Simulation summary

WMo2B2 (Cmmm, no. 65), (061) slab / r²SCAN / surface energy per unit area 3.19 J/m^2
Th14Hf7TiO44 (P1), (010) surface / r²SCAN / surface energy per unit area 1.35 J/m^2
CsNa3S10 (P21/c), (110) surface / r²SCAN (remark: may be polar) / surface energy per unit area 0.22 J/m^2
ScMo2Re2C4 (P-3m1), (01-14) surface / r²SCAN / surface energy per unit area 2.64 J/m^2
Cd2Nb2O6F (Fd-3m, no. 227), (210) slab / r²SCAN / surface energy per unit area 0.70 J/m^2
NbFeBe4 (F-43m, no. 216), (111) slab / r²SCAN / surface energy per unit area 2.44 J/m^2
Ni5SiB2 (I4/mcm, no. 140), (111) slab, no spin / r²SCAN / surface energy per unit area 2.22 J/m^2
Zn4Ge4SbAs7 (F-43m), (331) surface / r²SCAN / surface energy per unit area 0.45 J/m^2
NiCoMnMo4B7N7SeS7Br3Cl3 (P3), (0001) surface / r2SCAN+rVV10 / surface energy per unit area 0.17 J/m^2
InVO4 (Cmcm), (011) surface / r²SCAN / surface energy per unit area 0.72 J/m^2
YIrW3O12 (R-3, no. 148), (2-1-13) slab / r²SCAN / surface energy per unit area 0.66 J/m^2
Sr2AlGeRu2O10 (P2/c, no. 13), (010) slab / r²SCAN / surface energy per unit area 1.31 J/m^2